{"compound": "C14 LuMg2", "method": "r2SCAN", "intensity reflection coefficient at 450 nm [%]": 61, "intensity reflection coefficient at 550 nm [%]": 48, "intensity reflection coefficient at 633 nm [%]": 57, "intensity reflection coefficient at 650 nm [%]": 62}
{"compound": "ScNiRuSn", "space_group": "F-43m", "method": "r2SCAN", "real part of the relative permittivity at 633 nm": 6.8, "ε_2 at 633 nm": 18}
{"compound": "Rh5CuZn2B2", "space_group": "P4/mbm", "method": "r2SCAN", "ρλ product along the least favorable axis [×10⁻¹⁶ Ω m²]": 35.9}
{"compound": "Ba2MgCu3As4", "space_group": "P-4m2", "method": "r2SCAN", "bare intraband plasma frequency ħω_p [eV]": 4.02, "minimum unscreened plasma energy over polarizations [eV]": 0.80, "position of the lowest plasmon resonance [eV]": 12.65, "fraction of incident sunlight absorbed by an opaque specimen [%]": 57, "T_lum (film thickness 10 nm) [%]": 41, "bandwidth of hyperbolic dispersion [eV]": 0.81}
{"compound": "Zr3TiO", "space_group": "Pm-3m", "method": "r2SCAN", "Im ε_inter at ħω = 0.5 eV": 32, "Im ε_inter at ħω = 0.75 eV": 43, "Im ε_inter at ħω = 1 eV": 26, "Im ε_inter at ħω = 1.25 eV": 26, "Im ε_inter at ħω = 1.5 eV": 30, "Im ε_inter at ħω = 2 eV": 28}
{"compound": "Mg13Au2", "space_group": "P-1", "method": "r2SCAN", "atomic volume [Å³ per atom]": 21.8}
{"compound": "Ac2GeI2", "space_group": "P-3m1", "method": "r2SCAN+rVV10", "mean net atomic charge of Ac from Bader analysis [e]": 1.80, "mean net atomic charge of Ge from Bader analysis [e]": -2.13, "mean net atomic charge of I from Bader analysis [e]": -0.74}
{"compound": "Ca2Ni12Ge7", "space_group": "P-6", "method": "r2SCAN", "atomic volume [Å³ per atom]": 13.5}